Simulation summary

- amorphous InGaZnO4 cooled from the melt at 270 K/ps, O atom (of a hydroxyl; neighbours Ga at 1.87 Å (which has 4 O), In at 2.26 Å (6 O); H at 0.983 Å; 0.98 Å from the defect) at interstitial H (charge +1; as a hydroxyl; nearest metals Ga at 2.4 Å, Ga at 2.6 Å, In at 2.7 Å, In at 2.8 Å and Ga at 2.9 Å), broadening of 1 eV, energy axis shifted so the ZnO peak matches experiment: LAK with a full core hole on r²SCAN geometries (remark: such values missed their lab check; a learned potential made the glass) O K-edge onset energy (σ = 0.25 Mb) 533.69 eV, spectral centroid Ec of the oxygen K-edge absorption in the range 528 to 548 eV 539.47 eV, O K-edge XAS peak position (1st of 2 peaks) 535.1 eV, O K-edge XAS peak position (peak 2 of 2) 537.9 eV